[LDA] carbon dioxide (Ibam): calculated band-gap energy = 5.90 eV